First-principles data

| Formula | Symmetry | Case | Theory | Result |
|---|---|---|---|---|
| Mg₂Zn₃S₃Te₂ | R3m | - | PET-OMat-S (machine-learned potential) | min. optical phonon freq. at Γ (imag. as negative) 23.69 cm^-1 |
| Ba₃MgN₂O | P4/mmm | - | HSE06 hybrid DFT | min. optical phonon freq. at Γ (imag. as negative) 20.89 cm^-1 |
| ZrNi₅ | Cmmm | +1.6% strain along [010], no Poisson relaxation | HSE06 hybrid DFT | min. optical phonon freq. at Γ (imag. as negative) 131.1 cm^-1 |
| Rh₅Sn | Cmmm | - | r2SCAN meta-GGA | min. optical phonon freq. at Γ (imag. as negative) 116.9 cm^-1 |
| chalcopyrite zinc germanium diarsenide | - | - | r2SCAN meta-GGA | min. optical phonon freq. at Γ (imag. as negative) 74.74 cm^-1 |
| ZrAgGa₂ | P4/mmm | ε_biax = +3% in the (001) plane | HSE06 hybrid DFT | min. optical phonon freq. at Γ (imag. as negative) 94.87 cm^-1 |
| Hg5SeTe4 | Imm2 | - | r2SCAN meta-GGA | min. optical phonon freq. at Γ (imag. as negative) 15.49 cm^-1 |
| NbOsP | F4̄3m | - | DFT (PBEsol) | min. optical phonon freq. at Γ (imag. as negative) 236.9 cm^-1 |
| Cu₂ZnHfS₂Te₂ | Fmm2 | P = 4 GPa | DFT (PBEsol) | min. optical phonon freq. at Γ (imag. as negative) -48.64 cm^-1 |
| Te4Sb3AsCl4 | Cm | -2% biaxial strain in the (001) plane | rVV10 | min. optical phonon freq. at Γ (imag. as negative) 38.12 cm^-1 |
| pyrite-type GeN₂ | - | +1.5% biaxial (001) strain at constant perpendicular cell length | DFT (PBEsol) | min. optical phonon freq. at Γ (imag. as negative) 208.4 cm^-1; average electronic part of the relative permittivity 7.823; polarization-averaged long-wavelength refractive index 2.797 |
| K₃AgO₂ | Ibam | - | r2SCAN meta-GGA | min. optical phonon freq. at Γ (imag. as negative) 62.68 cm^-1 |
| LiTlZrF₆ | P312 | +3% biaxial (0001) strain at constant perpendicular cell length | DFT (PBEsol) | min. optical phonon freq. at Γ (imag. as negative) 40.55 cm^-1; average electronic part of the relative permittivity 2.310; polarization-averaged long-wavelength refractive index 1.520; double refraction (n_e − n_o) 0.018 |
| Ir₃PtGa₄ | P4/mmm | - | DFT (PBEsol) | min. optical phonon freq. at Γ (imag. as negative) 27.56 cm^-1 |
| Sr₂BiTaO₆ | Fm3̄m | - | r2SCAN meta-GGA | min. optical phonon freq. at Γ (imag. as negative) -204.7 cm^-1 |
| MgNbPd₆ | P4/mmm | - | DFT (PBEsol) | min. optical phonon freq. at Γ (imag. as negative) 109.8 cm^-1; phonon-induced electrical resistivity parallel to the basal plane at 300 K 13.87 μΩ·cm; phonon resistivity ρ_ph parallel to c at T = 300 K 33.16 μΩ·cm; dimensionless electron–phonon coupling λ_el-ph 0.192; electronic MFP λ_e (T = 300 K) 18.53 nm |